DFT results

Formula & Symmetry & Case & Functional & Remark & Phonon frequency at the scattering resonance [THz] \\
\hline
zinc blende Ge$_{0.5}$Si$_{0.5}$ & #216 & interstitial copper ($\mathrm{Cu_{i}}$), ordered model, q = +1 & r2SCAN + T-matrix & not checked against measurements; the real, disordered material conducts heat much less well; rough, as an atom is too loosely held to be harmonic & 1.7 \\
AlN & - & gadolinium atom occupying an aluminum lattice site ($\mathrm{Gd_{Al}}$), neutral charge state & r2SCAN + T-matrix & not checked against measurements & 3.0 \\
4H-SiC & #186 & calcium atom occupying a silicon lattice site ($\mathrm{Ca_{Si}}$), 4H, Si(k) site, q = -2 & r2SCAN + T-matrix & not checked against measurements; the defect's scattering is probably a little low; a weak resonance can come from the cell's size & 5.0 \\
ZnInGaO$_{4}$ & #160 & calcium atom occupying a gallium lattice site ($\mathrm{Ca_{Ga}}$), ordered model, q = -1 & HSE06 (partly with r2SCAN force constants) + T-matrix & not checked against measurements; the defect's scattering is probably a little low; a weak resonance can come from the cell's size; the real, disordered material conducts heat much less well & 2.5 \\
ZnO & - & lithium atom occupying a zinc lattice site ($\mathrm{Li_{Zn}}$), in the q = -1 charge state & PBEsol (partly with r2SCAN force constants) + T-matrix & not checked against measurements; the defect's scattering is probably a little low; a weak resonance can come from the cell's size & 5.3 \\
zinc-blende InP & F-43m & H on P's site, neutral, H relaxed off the site, like an interstitial beside a vacancy & HSE06 (partly with r2SCAN force constants) + T-matrix & not checked against measurements & 3.1 \\
Si & - & substitutional hydrogen atom ($\mathrm{H_{Si}}$), q = +1, off-site relaxation to a geometry resembling H_i + neighboring vacancy & PBEsol (partly with r2SCAN force constants) + T-matrix & not checked against measurements; from a small supercell, whose images affect the defect strongly; rough, as an atom is too loosely held to be harmonic; sensitive to a small gap between the defect's levels & 1.2 \\
wurtzite GaN & P63mc & Bi on Ga's site, neutral & PBEsol (partly with r2SCAN force constants) + T-matrix & not checked against measurements & 2.1 \\
cubic diamond (C) & - & interstitial copper ($\mathrm{Cu_{i}}$), in the q = +1 charge state & HSE06 (partly with r2SCAN force constants) + T-matrix & not checked against measurements; from a small supercell, whose images affect the defect strongly & 3.2 \\
c-BAs & - & interstitial nickel ($\mathrm{Ni_{i}}$), neutral charge state & PBEsol (partly with r2SCAN force constants) + T-matrix & not checked against measurements & 2.0 \\
GaAs & - & chlorine atom occupying an arsenic lattice site ($\mathrm{Cl_{As}}$), in the q = +2 charge state & PBEsol (partly with r2SCAN force constants) + T-matrix & not checked against measurements; the defect's scattering is probably a little low; a weak resonance can come from the cell's size & 3.5 \\
MgO & Fm-3m & B on Mg's site, charge -1, B relaxed off the site & HSE06 (partly with r2SCAN force constants) + T-matrix & not checked against measurements; the defect's scattering is probably a little low; a weak resonance can come from the cell's size & 4.7 \\
zinc-blende AlP & F-43m & Be on Al's site, charge -1 & r2SCAN + T-matrix & not checked against measurements; the defect's scattering is probably a little low; a weak resonance can come from the cell's size & 6.5 \\
GaP & - & tin atom occupying a phosphorus lattice site ($\mathrm{Sn_{P}}$), in the q = -1 charge state & r2SCAN + T-matrix & not checked against measurements; the defect's scattering is probably a little low; a weak resonance can come from the cell's size & 2.1 \\
cubic BN & - & hafnium atom occupying a boron lattice site ($\mathrm{Hf_{B}}$), in the q = +1 charge state & HSE06 (partly with r2SCAN force constants) + T-matrix & not checked against measurements; the defect's scattering is probably a little low; a weak resonance can come from the cell's size; from a small supercell, whose images affect the defect strongly & 3.5 \\
diamond-cubic Ge & Fd-3m & Pt on Ge's site, neutral & r2SCAN + T-matrix & not checked against measurements; rough, as its electronic state depends on the k-points & 0.75 \\
β-Si$_{3}$N$_{4}$ & - & nitrogen vacancies, defect of charge +1 at the 6h site of N & r2SCAN + T-matrix & not checked against measurements; the defect's scattering is probably a little low; a weak resonance can come from the cell's size; this method makes the pure crystal's conductivity far too high; a lower structure may have been missed; this charge state may not be the stable one & 4.4 \\
InAs & - & titanium atom occupying an indium lattice site ($\mathrm{Ti_{In}}$), in the q = +1 charge state & PBEsol (partly with r2SCAN force constants) + T-matrix & not checked against measurements; the defect's scattering is probably a little low; a weak resonance can come from the cell's size; the host's gap nearly or wholly closes in this functional & 2.2 \\
AlAs & - & interstitial zinc ($\mathrm{Zn_{i}}$), in the q = +2 charge state & r2SCAN + T-matrix & not checked against measurements; the defect's scattering is probably a little low; a weak resonance can come from the cell's size & 2.2 \\
sapphire (Al$_{2}$O$_{3}$) & - & indium atom occupying an aluminum lattice site ($\mathrm{In_{Al}}$), charge state -2, In relaxed off-center & PBEsol (partly with r2SCAN force constants) + T-matrix & not checked against measurements; the defect's scattering is probably a little low; a weak resonance can come from the cell's size & 3.1 \\